| compound | space group | system | functional | magnetic moment [μB per atom] |
|---|---|---|---|---|
| V4Pd5 | - | (001) film, about 7 Å thick, with Ni for the outermost Pd | r2SCAN | 0.48 |
| monoclinic Mo<sub>2</sub>VSe<sub>5</sub>Te | #8 | sheet, layer count 2 | HSE12s | 0.11 |
| Sr3Fe2SnO9 | P-3m1 | - | LDA | 0.45 |
| monoclinic Fe<sub>2</sub>Ni<sub>5</sub> | #15 | - | r2SCAN | 1.37 |